Computed values

r2SCAN with spin–orbit coupling + Boltzmann transport with a constant relaxation time predicts that orthorhombic ZrNiSi (space group Pnma) (r2SCAN-relaxed structure, b < a < c) (remark: the same calculation in r2SCAN missed its lab check on Hall coefficients for a constant mean free path) has an ordinary weak-field Hall coefficient at 295 K (negative if electron-like) (field along a) of -97.7 ×10⁻¹⁰ m³/C, an ordinary weak-field Hall coefficient at 295 K (negative if electron-like) (field along b) of 22.9 ×10⁻¹⁰ m³/C, an ordinary weak-field Hall coefficient at 295 K (negative if electron-like) (field along c) of 70.5 ×10⁻¹⁰ m³/C and an ordinary weak-field Hall coefficient at 295 K (negative if electron-like) (averaged over directions) of -1.46 ×10⁻¹⁰ m³/C.

HSE06 on r2SCAN geometries predicts that a hydroxyl's O at interstitial H (charge +1) in amorphous InGaO_x (In/Ga = 2/1) (remark: such values missed their lab check; a learned potential made the glass; some sites include a lasting rearrangement of the glass) has a size of the quadrupole coupling C_Q of ¹⁷O (mean over 8 sites) of 5.06 MHz, a size of the quadrupole coupling C_Q of ¹⁷O (lowest of 8 sites) of 3.35 MHz, a size of the quadrupole coupling C_Q of ¹⁷O (highest of 8 sites) of 7.46 MHz, a scatter (1σ) of the size of the quadrupole coupling C_Q of ¹⁷O (over 8 sites) of 1.22 MHz, a size of the quadrupole coupling C_Q of ¹⁷O (mean over the 3 sites where it's bonded to 3 In) of 4.50 MHz and a size of the quadrupole coupling C_Q of ¹⁷O (mean over the 3 sites where it's bonded to 1 In and 2 Ga) of 4.76 MHz.

transition-state theory on rev-vdW-DF2//r2SCAN+rVV10 predicts that SiCl4 adsorbed on dehydrated a-SiO2 (1.4 free OH nm⁻², strained and exposed Si) (1.45 nm² surface unit cell, gas-phase pressure of 10 Pa) (remark: not checked against measurements; one patch of a glass that a learned potential made; the slab has a lower form) has a log10 of the equilibrium fractional coverage by the intact molecule, ignoring reactions (250 °C) of -8.1.

LDA gives TiO2 rutile with mixed substitutional and interstitial Be doping (1 Ti-site Be and 1 Be_i per 16 f.u.) (most stable of the configurations tested, unstressed C2/m structure) (remark: not checked against measurements; the rutile cell is partly reconstructed; the rutile cell can't hold a distortion that may lower it) a calculated band gap of 1.93 eV.